DFT results

| compound | space group | system | measured | method | remark | ΔH_f [eV per atom] |
|---|---|---|---|---|---|---|
| Ge2SnN4 | Pm, No. 6 | - | - | GGA-PBE | doubtful: it includes the strain energy of another functional's geometry | 0.17 |
| Pb4SiGe5 | Imm2, No. 44 | - | - | GGA-PBE | - | 0.25 |
| In2SeS | - | sheet | - | RPBE | - | -0.51 |
| WVSi4 | Cmmm, No. 65 | - | - | GGA-PBE | - | -0.39 |
| Fe4SbP | P4mm, No. 99 | - | - | SevenNet-0 (machine-learned potential) | - | -0.18 |
| InS | Pm-3m, No. 221 | - | InS (Pnnm): formation enthalpy -138.1 kJ/mol (298.15 K) | GGA-PBEsol | - | -0.22 |
| SnGeScSb3Te8 | Pm, No. 6 | - | - | PET-OMat-S (machine-learned potential) | - | -0.16 |
| Pb5OS4 | I4/mmm, No. 139 | - | - | SCAN | doubtful: it includes the strain energy of another functional's geometry | -0.63 |
| VSnS3Se | P3m1 | - | - | r²SCAN | doubtful: it includes the strain energy of another functional's geometry | -0.63 |
| HfMoTi2O8 | Cmmm, No. 65 | - | - | optB88-vdW | doubtful: it includes the strain energy of another functional's geometry | -3.24 |
| Ca3SSe2 | P-6m2, No. 187 | P-6m2 order with 25% unlike pairs | - | RPBE | doubtful: it includes the strain energy of another functional's geometry | -1.92 |
| K2LiMn3F12 | C2/m, No. 12 | - | - | PBE+U | - | -2.93 |
| BaCaTi2O6 | P4/mmm, No. 123 | - | - | r²SCAN | doubtful: it includes the strain energy of another functional's geometry | -3.40 |
| beta-Ge3N4 | P6_3/m, No. 176 | - | Ge3N4 (phase not stated): formation enthalpy -15.1 kcal/mol (298 K) | GGA-PBE | doubtful | 0.01 |
| Ga2Al3BN6 | P3m1, No. 156 | - | - | PET-OMAD-S (machine-learned potential) | - | -0.99 |
| Mo2Pt2Cu | I4mm, No. 107 | - | - | SevenNet-0 (machine-learned potential) | - | -0.20 |